Computed values

A magnesium–beryllium defect pair (Mg_Si–Be_Si) in 4H-silicon carbide (Si_k–Si_k site pair, M(q = -2) = 0 μ_B, M(q = -3) = 1 μ_B, with the q = -3 state metastable) was studied in HISS (remark: the spin is unsure; a lower electronic state was found; the pair isn't bound at some charges; such barriers missed their lab check, and real ones can be far lower), where its height of the crossing point above the initial-state minimum in the configuration coordinate diagram, electron capture at q = -2 equals 0.12 eV and its Marcus activation energy for electron capture by the defect in charge state -2 equals 0.53 eV.
Within DD-PBE0 on HSE06 geometries, a gallium–gallium defect pair (Ga_In–Ga_In) in c-indium(III) oxide (charge +1, spin 1/2, on the In site with 6 O at a mean 2.18 Å and the In site with 6 O at a mean 2.19 Å, about C1 symmetry, nucleus: In with 6 O at 2.09 to 2.32 Å, 4.85 Å from the atom with the most spin) (remark: the isotropic part lacks core polarization) is found to have an A_iso(¹¹⁵In) of -28.0 MHz and an axial hyperfine parameter b for indium-115 (with A∥ = a + 2b) of 1.27 MHz.
Co on Al's site in α-Al2O3 [R-3c] (charge -2, spin 1, about C3 symmetry, nucleus: Al with 6 O at 1.90 to 1.93 Å, 2.6 Å from the atom with the most spin) was studied in HSE (remark: the isotropic part lacks core polarization), where its principal ²⁷Al hyperfine coupling of smallest magnitude equals 0.76 MHz, its principal ²⁷Al hyperfine coupling of second-largest magnitude equals -2.21 MHz and its largest-magnitude principal value of the ²⁷Al hyperfine tensor equals -2.21 MHz.
Within r2SCAN on HSE06 geometries, a zirconium–nitrogen defect pair (Zr_Hf–N_O) in polar orthorhombic hafnia [#29] (charge 0, spin 1/2, on the O site with 3 Hf at a mean 2.10 Å, about C1 symmetry, nucleus: O with 3 Hf at 2.04 to 2.14 Å, 2.81 Å from the atom with the most spin) (remark: the electron may be partly the host's own) is found to have an electric quadrupole interaction constant eQV_zz/h of O-17 of 1.83 MHz and an atomic spin population (Voronoi partitioning) of 0.025 electrons.
Within GGA-PBEsol, a single B adatom on W(211) (remark: the same calculation in r2SCAN+rVV10 missed its lab check on barriers) is found to have an Ed (hopping, easiest direction) of 0.983 eV.
rutile TiO2 with 1 Nd for Ti and 1 interstitial H in 16 formula units (lowest arrangement found, stress-free, space group P1, the ideal rutile cell's axes a ≤ b) was studied in PBEsol on r2SCAN+rVV10 geometries (remark: not checked against measurements; the rutile cell is partly reconstructed; the rutile cell can't hold a distortion that may lower it), where its ⟨Z*aa⟩ of O equals -2.94 e, its average Born effective charge of O along the b axis equals -2.93 e, its site-averaged BEC of O along c equals -3.51 e, its ⟨Z*aa⟩ of H equals 0.89 e, its average Born effective charge of H along the b axis equals 0.52 e and its site-averaged BEC of H along c equals 0.41 e.
Within PBEsol on r2SCAN geometries, vacancy-mediated migration of molybdenum in ScAl [#221] (Mo substituting for Sc together with an Sc vacancy as the initial state, whose lowest-energy solute-vacancy complex places Mo on an Al site) (remark: the same calculation in r2SCAN missed its lab check; the whole cell distorts, so it may depend on the cell's size) is found to have an activation energy for diffusion with a frozen-in vacancy concentration of 1.36 eV.
a subsurface N interstitial in CoSi(100) (Co/Si termination) (energetically most favourable site up to 2.15 Å into the slab, at 1.3 N atoms per square nanometre) was studied in r2SCAN+rVV10 on rescaled rev-vdW-DF2 geometries (remark: the same calculation in rev-vdW-DF2 missed its lab check on pure metals; the slab may have a lower magnetic state; the clean slab may be magnetic), where its energy of absorption per N atom from NH3 gas with release of 3/2 H2 gas (negative if exothermic) equals 2.59 eV.
Rh(EtCp)(cod) adsorbed on Rh(211) precovered with 7.9 NH per nm² (1.78 nm² cell, cod: 1,5-cyclooctadiene) was studied in r2SCAN+rVV10//rev-vdW-DF2 (remark: the same calculation in rev-vdW-DF2 missed its lab check on clean surfaces; an adsorbate's ring lies on the surface, and has nearly left its metal; an adsorbed state may be short-lived; the slab's lower magnetic state isn't used; it binds differently on the clean surface), where its ΔE_ads relative to the clean surface (positive = weaker adsorption) equals 2.64 eV.
Within HSE, a carbon–aluminum defect pair (C_i–Al_C) in cubic diamond (carbon) (charge 0, spin 1/2, about C1 symmetry, nucleus: Al with 5 C at 1.79 to 2.24 Å, part of the defect, 4.11 Å from the atom with the most spin) (remark: the isotropic part lacks core polarization) is found to have a ²⁷Al Fermi contact coupling A_iso of 1.45 MHz and a ²⁷Al anisotropic hyperfine constant b (A∥ = a + 2b) of 1.21 MHz.
Within HSE, In on Si's site near the interface of pseudomorphic Si0.75Ge0.25 on Si(001) (2.0 Å into the Si from interface 1, at a site bonded to 4 Si, Fermi level at the VBM of Si0.75Ge0.25, against tetragonal In and Si) (remark: one site in one model; a hybrid's energy for a metal is a doubtful reference; not checked against measurements) is found to have a formation energy, charge state 0 of 1.77 eV and a formation energy, charge state -1 of 1.69 eV.
A Cl atom (in Cl3HOV; bonded to V; accepting 2 H bonds from O) of the adsorbed product of the step O-H* + VOCl3 → O-VCl3(OH)* on (101) surface of α-cristobalite SiO2 with a single-silanol density of 4.9 nm⁻² (θ = 0.61 nm⁻²) was studied in HSE06 ΔSCF on r2SCAN+rVV10 geometries (remark: not checked against measurements; the product may have lower forms), where its Cl 2p3/2 core-electron binding energy shift (ΔCEBE) relative to Cl bound to V in an isolated VOCl3 molecule equals -2.38 eV.
Within r²SCAN, the recoil ejection of GeH from the surface of H-covered Si0.5Ge0.5(100)(2×1) (two H per dimer, one on each atom) (kick 50° from the outward normal at a random open azimuth to the group GeH as a whole, which has 2 Ge-Ge and 1 Ge-Si bonds to the surface and whose Ge lies 1.45 Å below the highest atom, 1.22 nm² cell at 0 K) is found to have a ⟨d(Ge-Ge)⟩ to the surface before the kick of 2.45 Å, an initial length of the Ge–Si bond to the surface of 2.45 Å, a Ge-H bond distance internal to the group, pre-kick of 1.54 Å and a total Bader charge of the group before recoil of -0.08 e.
A fluorine–calcium defect pair (F_N–Ca_Ga) in gallium(III) nitride (lowest-energy configuration for each charge state) was studied in r²SCAN (remark: not checked against measurements), where its relaxation volume in charge state -1 with the Fermi level at the valence band maximum equals 14.1 Å³, its Ω_rel for q = -1 with EF at the conduction-band minimum equals 8.4 Å³, its strain derivative of the defect formation energy, dE_f/dε, for biaxial tension in the (001) plane, q = -1, EF at the VBM equals -154 meV/%, its rate of change of the formation energy with uniaxial-stress tensile strain along [100], q = -1, Fermi energy at the valence band edge, lowest value over orientations equals -87 meV/% and its strain coefficient of the formation energy (tension positive) for uniaxial loading along [100] with free lateral relaxation, most positive over orientations, charge -1, Fermi level at EV equals -17 meV/%.
Within r2SCAN+rVV10, a Si atom (in SiH3; bonded to 3 H, and to S of the surface) of the adsorbed product of the step S-H* + SiH3(NiPr2) → S-SiH3* + HNiPr2 on Ge(100)-(2×1) with one SH and one H coadsorbed on each dimer in a non-alternating arrangement along the row (θ = 0.78 nm⁻²) (remark: the product may have lower forms) is found to have a shortest Si–H bond length of 1.48 Å, a maximum Si–H bond length of 1.49 Å, a Si–S bond length to the surface of 2.13 Å and a z − z(top heavy atom of the adsorbate-free surface) of -0.2 Å.
substitutional Si on Al sites at the IrAl(110)/TaN(0001) interface (WC-type TaN, Ta-terminated) (area per solute 1.14 nm², supercell with 9:16 surface cells, rotation angle 5.9°, in-plane strains in TaN of -0.4% and -4.2%) was studied in GGA-PBEsol (remark: the same calculation in r2SCAN missed its lab check; an idealized interface, with no sites tried inside the TaN; the conductor would break within itself first), where its solute-induced change in the work of separation per solute atom in the Rice-Wang model, solute on the TaN side after fracture (negative = embrittling) equals 2.88 eV.